Simulation summary

At the r²SCAN level, Ca3Pt2Sn7 (Cmmm) shows a unscreened plasma energy of free electrons of 4.49 eV, a least unscreened plasma energy over polarisations of 2.82 eV, a lowest plasmon of 12.62 eV, a plasmonic quality −ε1/ε2 at 633 nm of 0.34, a sunlight absorbed by an opaque piece of 38 % and a daylight through a 10 nm film of 27 %. At the r²SCAN level, Cu4AgBi (F-43m) shows a unscreened plasma energy of free electrons of 4.69 eV, a lowest plasmon of 12.12 eV, a plasmonic quality −ε1/ε2 at 633 nm of 0.65, a sunlight absorbed by an opaque piece of 30 %, a daylight through a 10 nm film of 25 % and a mean interband ε2 from 800 to 2500 nm of 65. At the r²SCAN level, Sr4Mg3Zn2 (C2/m) shows a unscreened plasma energy of free electrons of 3.28 eV, a least unscreened plasma energy over polarisations of 2.47 eV, a lowest plasmon of 9.20 eV, a plasmonic quality −ε1/ε2 at 633 nm of 1.2, a sunlight absorbed by an opaque piece of 29 % and a daylight through a 10 nm film of 45 %. According to r²SCAN, tantalum(IV) oxide (I41/amd) has a unscreened plasma energy of free electrons of 5.31 eV, a least unscreened plasma energy over polarisations of 2.27 eV, a lowest plasmon of 2.88 eV, a width of clear window above plasmon of 1.65 eV, a sunlight absorbed by an opaque piece of 36 % and a daylight through a 10 nm film of 69 %. According to r²SCAN, PaRuIn (C2/m) has a unscreened plasma energy of free electrons of 2.64 eV, a least unscreened plasma energy over polarisations of 1.85 eV, a lowest plasmon of 13.13 eV, a sunlight absorbed by an opaque piece of 47 %, a daylight through a 10 nm film of 23 % and a width of hyperbolic range of 0.00 eV. At the r²SCAN level, Mg2Pd21P6 (Fm-3m) shows a unscreened plasma energy of free electrons of 2.62 eV, a lowest plasmon of 16.93 eV, a plasmonic quality −ε1/ε2 at 633 nm of 0.32, a sunlight absorbed by an opaque piece of 41 %, a daylight through a 10 nm film of 28 % and a mean interband ε2 from 800 to 2500 nm of 43. According to r²SCAN, ordered Ba0.5Sr0.5MgSn (P-3m1) has a unscreened plasma energy of free electrons of 1.52 eV, a least unscreened plasma energy over polarisations of 1.43 eV, a lowest plasmon of 10.72 eV, an interband onset of 0.52 eV, a sunlight absorbed by an opaque piece of 51 % and a daylight through a 10 nm film of 23 %. At the r²SCAN level, BaPd2Zn (R-3m) shows a unscreened plasma energy of free electrons of 4.82 eV, a least unscreened plasma energy over polarisations of 3.23 eV, a lowest plasmon of 6.32 eV, a plasmonic quality −ε1/ε2 at 633 nm of 0.14, a sunlight absorbed by an opaque piece of 44 % and a daylight through a 10 nm film of 43 %. According to r²SCAN, La2PdAl3 (P63/mmc) has a unscreened plasma energy of free electrons of 3.43 eV, a least unscreened plasma energy over polarisations of 3.11 eV, a lowest plasmon of 12.55 eV, a plasmonic quality −ε1/ε2 at 633 nm of 0.09, a sunlight absorbed by an opaque piece of 38 % and a daylight through a 10 nm film of 19 %. According to r²SCAN, Ba3Pt2 (P-3m1) has a unscreened plasma energy of free electrons of 3.03 eV, a lowest plasmon of 9.04 eV, a sunlight absorbed by an opaque piece of 58 %, a daylight through a 10 nm film of 50 %, a width of hyperbolic range of 0.00 eV and a mean interband ε2 from 800 to 2500 nm of 18. According to r²SCAN, Sc2ReSi2 (P4/mbm) has a unscreened plasma energy of free electrons of 3.34 eV, a least unscreened plasma energy over polarisations of 3.29 eV, a lowest plasmon of 18.43 eV, a sunlight absorbed by an opaque piece of 48 %, a daylight through a 10 nm film of 26 % and a width of hyperbolic range of 0.00 eV. According to r²SCAN, Ca3Zn2 (P42/mnm) has a unscreened plasma energy of free electrons of 2.39 eV, a least unscreened plasma energy over polarisations of 2.14 eV, a lowest plasmon of 10.50 eV, a plasmonic quality −ε1/ε2 at 633 nm of 1.6, a sunlight absorbed by an opaque piece of 27 % and a daylight through a 10 nm film of 48 %. According to r²SCAN+rVV10, SnAs2 (Pa-3) has a unscreened plasma energy of free electrons of 3.06 eV, a lowest plasmon of 16.63 eV, a sunlight absorbed by an opaque piece of 50 %, a daylight through a 10 nm film of 19 % and a mean interband ε2 from 800 to 2500 nm of 17. At the r²SCAN level, Mg2HfIr3 (Cmmm) shows a unscreened plasma energy of free electrons of 5.69 eV, a lowest plasmon of 18.52 eV, a plasmonic quality −ε1/ε2 at 633 nm of 0.27, a sunlight absorbed by an opaque piece of 41 %, a daylight through a 10 nm film of 28 % and a width of hyperbolic range of 0.00 eV. At the r²SCAN level, Ca2CuGa7 (P-4m2) shows a unscreened plasma energy of free electrons of 5.01 eV, a least unscreened plasma energy over polarisations of 2.32 eV, a lowest plasmon of 13.50 eV, a sunlight absorbed by an opaque piece of 39 %, a daylight through a 10 nm film of 15 % and a width of hyperbolic range of 0.13 eV. According to r²SCAN, Ti2MoGa (P4/mmm) has a unscreened plasma energy of free electrons of 4.22 eV, a least unscreened plasma energy over polarisations of 3.55 eV, a sunlight absorbed by an opaque piece of 44 %, a daylight through a 10 nm film of 16 % and a mean interband ε2 from 800 to 2500 nm of 28.